| Crystal | Symmetry | Case | Functional | Surface energy per unit area [J/m2] |
|---|---|---|---|---|
| Sc₄Rh₂Pd intermetallic | R3̄m, #166 | (0001) surface, Sc-terminated, with Rh beneath | r2SCAN | 1.14 |
| FePSe | P2₁/c, #14 | (010) surface, PSe-terminated, with Fe beneath | r2SCAN | 1.21 |
| ErCo2B2 | I4/mmm | (103) surface, ending in Co over B | r2SCAN | 2.28 |
| LaZn2AlGe | P4/nmm | (100) surface, ending in LaZn2AlGe over LaZn2AlGe | r2SCAN | 1.11 |
| La2RuRh3As4 | P-4m2 | (112) surface, ending in RhAs over La2RuRhAs2 | r2SCAN | 1.05 |
| cobalt(IV) oxide | C2/m, #12 | (001) surface, O-terminated, with Co beneath | r2SCAN+U+rVV10 | 0.20 |
| Sc₄As₃Se | Cmmm, #65 | (201) surface, Sc₄As₃Se-terminated, with Sc₄As₃Se beneath | r2SCAN | 0.67 |
| tantalum vanadium boride TaV₂B₆ | P6/mmm, #191 | (101̄0) surface, VB₂-terminated, with TaB₂ beneath | r2SCAN | 2.97 |
| strontium copper oxide SrCu₂O₃ | Cmmm, #65 | (101) surface, SrCu₂O₃-terminated, with SrCu₂O₃ beneath | r2SCAN | 0.94 |
| FeSiB | C2/m, #12 | (010) surface, FeSiB-terminated, with FeSiB beneath | r2SCAN | 2.24 |
| K3Na(SO4)2 | P-3m1 | (10-10) surface, ending in half a plane of KNa over 2 O | r2SCAN | 0.42 |
| Y₃PdPt₂In₃ intermetallic | P6̄2m, #189 | (101̄0) surface, terminated by a half layer of YPdIn, with In beneath | r2SCAN | 1.35 |
| Ba6In5N | R-3c | (10-14) surface, ending in Ba over Ba and 2 In | r2SCAN | 0.48 |
| tantalum niobium carbide TaNb₄C₄ | I4/m, #87 | (001) surface, TaNb₄C₄-terminated, with TaNb₄C₄ beneath | r2SCAN | 1.86 |
| LaMg₃Rh intermetallic | P2₁/m, #11 | (101̄) surface, La-terminated, with 2 Mg beneath | r2SCAN | 0.80 |
| ordered Ba₀.₂₅Sr₀.₇₅O | Cmmm, #65 | (130) surface, terminated by a half layer of BaSr, with O beneath | r2SCAN | 0.89 |